DFT results

A Sc–C defect pair (ScSi–CSi) in 4H-silicon carbide in P6_3mc, No. 186 (4H polytype, -1 charge state, C1 symmetry) was studied in r2SCAN meta-GGA, where its mean distance from C to 2 C neighbours (for the defect's C, 96-site cell, one k-point) equals 1.622 Å and its net spin moment equals 0 μB.
Within optB88-vdW//rev-vdW-DF2, the reaction cyclo[C(CH)CHCHCHCH]* → cyclo[C(C)CHCHCHCH]* + H* on Rh(100) (remark: the same calculation in rev-vdW-DF2 missed its lab check) is found to have an activation barrier from the adsorbed reactant of 0.64 eV.
A Zn atom (bonded to 4 O; to 5 O without the defect; 2.22 Å from the defect) at an O vacancy (charge +2; the missing O was bonded to 1 In and 3 Zn; nearest metals Zn at 2.0 Å, Zn at 2.2 Å, Zn at 2.5 Å, In at 2.6 Å and In at 3.3 Å) in amorphous In-Zn oxide (In:Zn = 1:5) was studied in HSE06 on r²SCAN geometries (remark: such values missed their lab check; a learned potential made the glass), where its quadrupole coupling C_Q of ⁶⁷Zn equals 40.5 MHz.
Within LAK on r²SCAN geometries, an O atom (bonded to 2 In and 1 Ga; 3.99 Å from the defect) at an O vacancy with one H 3.7 Å away (charge -1; as H on metal; the missing O was bonded to 1 In, 1 Ga and 2 Zn; the metals nearest to the vacant site are Ga at 1.2 Å, Ga at 1.7 Å, Ga at 2.8 Å, Zn at 3.0 Å and In at 3.3 Å) in amorphous InGaZnO4 cooled from the melt at 3 K/ps (remark: such values missed their lab check; a learned potential made the glass; it may ionize in a larger cell; metals trap two of the electrons, and in HSE06 such forms are almost never as stable as charge +1) is found to have a quadrupole coupling C_Q of ¹⁷O of 4.35 MHz.
A Zn atom (bonded to 4 O; 3.60 Å from the defect) at an O vacancy with one H 3.7 Å away (charge -1; as H on metal; the missing O was bonded to 1 In and 2 Zn; the metals nearest to the vacant site are Zn at 1.7 Å, In at 1.8 Å, Zn at 1.8 Å, Zn at 3.0 Å and In at 3.4 Å) in amorphous ternary oxide containing indium and zinc in a mole ratio of 2 to 1 was studied in HSE06 on r²SCAN geometries (remark: such values missed their lab check; a learned potential made the glass; it may ionize in a larger cell; metals trap two of the electrons, and in HSE06 such forms are almost never as stable as charge +1), where its quadrupole coupling C_Q of ⁶⁷Zn equals -30.6 MHz.
Within LAK ΔSCF on r²SCAN geometries, an O atom (neighbours In at 2.13 Å (which has 6 O), In at 2.27 Å (6 O), In at 2.28 Å (6 O), In at 2.35 Å (6 O)) in amorphous mixed oxide of indium, gallium and zinc in the atomic proportions 4:1:1 (sample 5, generated by quenching, no defect introduced) (remark: not checked against measurements; a learned potential made the glass) is found to have a core-level O 1s binding-energy shift (relative to its element's mean in the defect-free film) of 0.01 eV.
the reactant complex of the gas-phase ligand exchange Hf(N(CH3)2)3Cp + Al(CH3)3 → Hf(N(CH3)2)2(CH3)Cp + Al(N(CH3)2)(CH3)2 (singlet) was studied in r²SCAN-D4//ωB97X-D3(BJ) (remark: not checked against measurements), where its enthalpy at 298 K relative to the separated reactants equals -92.5 kJ/mol.
Within r2SCAN meta-GGA, a vacancy–Sr defect pair (VO–SrHf) in HZO (HfZrO4) in Pc, No. 7 (alloy with ordered site occupancies, energetically preferred defect structure taken separately for each charge) (remark: not checked against measurements) is found to have a relaxation volume (charge 0) of 9.3 Å³, a slope of the formation energy with tensile biaxial strain in the (001) plane (charge 0) of -113 meV/% and a slope of the formation energy with tensile strain under uniaxial stress along [100] (charge 0) of -60 meV/%.
Within PBE0-D3(BJ), the gas-phase reaction Hf(NHMe)(OMe)3 → Hf(OMe)3 + NHMe (remark: not checked against measurements) is found to have a reaction entropy at 298 K and 1 bar of 176 J/(mol K).
The band of the skeletal bend at C bonded to three C and Ru (the lower in wavenumber of 2 such; one mode per cell) at the reacting site after the step O-H* + Ru(EtCp)2 → O-Ru(EtCp)* + EtCpH on hydroxyl-terminated α-Al2O3(0001) (15.3 μ-OH/nm²) (A_cell = 1.4 nm²) was studied in rev-vdW-DF2 (remark: such values missed their lab check in r2SCAN+rVV10; the product may have lower forms), where its harmonic wavenumber equals 572 cm-1.
Within DFT (PBEsol), the band of the O-H stretch of hydrogen-bonded OH bonded to In and Si (one mode per cell) at the reacting site after the step In-O-H* + HfCl4 → In-O-HfCl3* + HCl (earlier: InMe3 binds at O-H and loses Me as CH4, then H2O replaces the grafted group's Me with OH, releasing CH4 (twice)) on α-cristobalite SiO2(101) surface with 4.9 single silanol groups per nm² (A_cell = 1.6 nm²) (remark: not checked against measurements; another conformer than in r2SCAN+rVV10; the product may have lower forms) is found to have an infrared intensity (per cell, field normal to the surface) of 200 km/mol.
Within harmonic transition-state theory on r²SCAN+rVV10//rev-vdW-DF2, the reaction Co(CO)(NO)* → Co(NO)* + CO* on Al/Co-terminated CoAl(110) precovered with 11.0 O per nm² (0.91 nm² cell) (remark: the same calculation in rev-vdW-DF2 missed its lab check on clean surfaces' barriers; the surface itself rearranges; the energy of spin polarization is rev-vdW-DF2's; the program warned about an electronic state; the slab's lower magnetic state isn't used) is found to have a log10 of the forward rate constant in s⁻¹ (200 °C) of 5.2, a log10 of the forward rate constant in s⁻¹ (300 °C) of 6.7 and a log10 of the forward rate constant in s⁻¹ (400 °C) of 7.7.